{"formula": "Zr diffusion along the Σ5 (210)[001] symmetric tilt grain boundary in fcc Cu", "xc": "PBEsol", "remark": "the same calculation in r2SCAN missed its lab check; may depend on the cell's width", "Em of the substitutional Zr–Cu vacancy pair along [1-20] [eV]": 2.12, "Em^[001] (Zr interstitial/interstitialcy) [eV]": 1.47}